Simulation summary

Compound; Symmetry; Method; Result; experiment
Mg2TcO4; #44; DFT-r2SCAN; "crystal density 4.59 g/cc; energy above the lowest-energy combination of other phases -7 meV per atom; atomisation energy per atom 5.43 eV/atom"; -
Mn2Cu5Zn; #123; DFT-r2SCAN; "crystal density 8.18 g/cc; atomisation energy per atom 3.46 eV/atom; DOS at EF 0.38 per eV per atom"; -
URhSb; #216; DFT-r2SCAN; "crystal density 10.85 g/cc; atomisation energy per atom 5.26 eV/atom"; -
actinium oxybromide (AcOBr); #129; r2SCAN+rVV10; "crystal density 7.77 g/cc; energy above the lowest-energy combination of other phases -215 meV per atom; atomisation energy per atom 6.07 eV/atom"; density = 7.9 g/cm³ (tetragonal, 298 K)